Compound  Space group  Method  Remark  E_f [eV atom⁻¹]
SrLa4  I4/mmm, no. 139  PBEsol  -  0.1
Mn3Ir2Se8  C2/m, no. 12  PBEsol  not the ground state  -0.3
NbRu3Co2Al4  P4mm, no. 99  MACE-MPA-0 (machine-learned potential)  -  -0.6
Pt3ZnPbSb  Amm2, no. 38  BLYP  doubtful: it includes the strain energy of another functional's geometry  -0.3
TaNbWRu  F-43m, no. 216  r2SCAN+SOC  doubtful: it includes the strain energy of another functional's geometry  -0.3
ScAlTaNbO8  Cm  PBEsol  -  -3.1
TlCuTiTe3  P2_1/m, no. 11  r2SCAN  -  -0.6
LiAgCu16  C2/m, no. 12  OFR2  doubtful: it includes the strain energy of another functional's geometry  0.0
DyNiSb2  P4/nmm, no. 129  PBEsol  -  -0.8
HfTiPt2Se8  C2, no. 5  PBEsol  doubtful: it includes the strain energy of another functional's geometry  -0.8
SrNiGa3  I4mm, no. 107  r2SCAN+rVV10  -  -0.5
Pb3SnTeSSe2  C2/m, no. 12  PBEsol  -  -0.4